Calculated properties

Q: What does CCSD(T)//ωB97X-D3(BJ) give for the gas-phase dissociative ionization e⁻ + SnOCl → SnCl⁺ + O + 2 e⁻ (remark: not checked against measurements)?
A: The thermochemical threshold at 0 K is 10.50 eV.

Q: What does r²SCAN with a full core hole give for an O atom (neighbours Ga at 1.88 Å (which has 4 O), In at 2.13 Å (5 O), In at 2.20 Å (5 O), In at 2.59 Å (4 O); 2.74 Å from the defect) at an O vacancy (charge 0; the missing O was bonded to 2 In and 1 Zn; nearest metals In at 2.0 Å, Zn at 2.1 Å, In at 2.6 Å, In at 2.7 Å and Ga at 3.4 Å) in amorphous multicomponent oxide with In, Ga and Zn cations in a mole ratio of 3:1:1 (1 eV broadening applied, energy calibrant: measured ZnO peak) (remark: not checked against measurements; a learned potential made the glass; it may ionize in a larger cell)?
A: The oxygen K-edge photoabsorption cross section at peak 1 of 2 is 1.08 Mb and the peak absorption cross section at the oxygen K edge (2nd peak out of 2) is 0.67 Mb.

Q: What does HSE06 + transition-state theory with a kT/h prefactor give for regular network Zn-O bond near the interface of a-InGaZnO4 with an a-SiO2 overlayer (0.6 Å into the amorphous SiO2 from interface 1, total charge 0, reaction: Zn-O + HF → Zn-F + H-O) (remark: one path at one site in one model; an end point may not be fully relaxed; not checked against measurements)?
A: The order of magnitude, log10(k/s⁻¹), of the forward rate with zero-point vibrational energy correction at 125 °C is -3.3 and the order of magnitude, log10(k/s⁻¹), of the forward rate with zero-point vibrational energy correction at 400 °C is 3.5.

Q: What does transition-state theory on rev-vdW-DF2//r²SCAN+rVV10 (no better than guessing on published processes) give for the initial uptake of (cyclopentadienyl)tris(dimethylamido)hafnium after the inhibitor acetylacetone (enol) (100 Pa; a full layer wherever it stays) on bare Cu(111) surface relative to amorphous SiO2 with 4.1 OH nm⁻² (at 10 Pa precursor) (remark: this method missed its lab check on sticking probabilities; first steps on ideal surfaces, not a film's selectivity; one patch of a glass that a learned potential made; the slab has a lower form; this approach missed its lab check on selectivity; uptake on Cu(111) is rough)?
A: The log10 of the relative uptake rate on Cu(111) versus SiO2 at 150 °C is -1.6, the log10 of the relative uptake rate on Cu(111) versus SiO2 at 250 °C is -2.5 and the log10 of the relative uptake rate on Cu(111) versus SiO2 at 350 °C is -3.1.

Q: What does B3LYP-D4/C-PCM give for the intermediate in the aqueous oxidation of the Ge-H bond of Ge(SiH3)2F-H (a cluster model of SiGe) by HO2⁻ (3 further explicit waters, etchant at 1 mol/L, multistep oxidation; at this point: adduct)?
A: The germanium–hydrogen separation along the bond to the leaving group is 1.541 Å, the length of the new Ge-O bond is 2.015 Å and the angle between the newly bound group and the leaving group at the reaction center is 86 deg.

Q: What does DD-PBE0 give for amorphous gallium zinc oxide (2:1 Ga:Zn) with one O replaced by F (at the oxygen site bound to gallium at 1.80 and 1.84 Å and to zinc at 2.13 Å before defect formation) (remark: a learned potential made the glass; not checked against measurements; one site in one model; the ion has left its site, so it's more like an interstitial near a neutral vacancy)?
A: The (+1/-1) transition level below the conduction band is 0.39 eV.

Task: estimate the harmonic transition-state theory on RPBE//rev-vdW-DF2 result for the reaction Al(iPr-amd)(C2H5)* → Al(iPr-amd)* + C2H5* on Al/Ni-terminated NiAl(110) (iPr-amd: N,N'-diisopropylacetamidinate).
Answer: log10 k_fwd (s⁻¹) at 200 °C 9.4, log10 k_fwd (s⁻¹) at 300 °C 10.2, log10 k_fwd (s⁻¹) at 400 °C 10.7 and log10 of the reverse rate coefficient in s⁻¹ per surface site at 300 °C, for unit coverages of the reacting species 6.7

Task: estimate the LAK result for Heusler Pd2HfAl (structure optimized with r2SCAN) (remark: the lattice has imaginary phonons at 295 K in one or more functionals).
Answer: v_F (Fermi-surface average) 5.21 ×10⁵ m/s